Calculated properties

SrCd2Sb2 (strontium cadmium antimonide) (P-3m1), negative charge carriers (e⁻) | r2SCAN with spin–orbit coupling (remark: The undoped crystal's own electrons and holes change the coefficient by 10 μV/K or more up to 10¹⁹ per cm³ at 600 K and up to 10¹⁹ at 900 K, and the second set's often at heavier doping and lower temperature too. Those values hang on the gap, and on giving electrons and holes the same relaxation time. r2SCAN usually makes a gap too narrow. HSE06 gives these bands a gap of 0.40 eV) | Seebeck coefficient at 600 K (doping 1e+18 per cm³): -171 μV/K | Seebeck coefficient at 600 K (doping 1e+19 per cm³): -227 μV/K | Seebeck coefficient at 600 K (doping 1e+20 per cm³): -81 μV/K
MgCa2SbN (P4/mmm), positive charge carriers (holes) | HSE06 with spin–orbit coupling | Seebeck coefficient at 600 K (doping 1e+18 per cm³): 34 μV/K | Seebeck coefficient at 600 K (doping 1e+19 per cm³): 113 μV/K | Seebeck coefficient at 600 K (doping 1e+20 per cm³): 87 μV/K
BiS2 (bismuth sulfide) (P21), positive charge carriers (holes) | r2SCAN with spin–orbit coupling (remark: The undoped crystal's own electrons and holes change the coefficient by 10 μV/K or more up to 10¹⁸ per cm³ at 600 K and up to 10¹⁹ at 900 K, and the second set's often at heavier doping and lower temperature too. Those values, of which some even have their sign reversed, hang on the gap, and on giving electrons and holes the same relaxation time. r2SCAN usually makes a gap too narrow. HSE06 gives these bands a gap of 0.96 eV) | Seebeck coefficient at 600 K (doping 1e+18 per cm³): 664 μV/K | Seebeck coefficient at 600 K (doping 1e+19 per cm³): 495 μV/K | Seebeck coefficient at 600 K (doping 1e+20 per cm³): 300 μV/K | Seebeck coefficient at 600 K (doping 1e+21 per cm³): 118 μV/K
CuBe2GaS4 (copper beryllium gallium sulfide) (I-42m), positive charge carriers (holes) | r2SCAN with spin–orbit coupling | Seebeck coefficient at 600 K (doping 1e+18 per cm³): 734 μV/K | Seebeck coefficient at 600 K (doping 1e+19 per cm³): 536 μV/K | Seebeck coefficient at 600 K (doping 1e+20 per cm³): 341 μV/K | Seebeck coefficient at 600 K (doping 1e+21 per cm³): 168 μV/K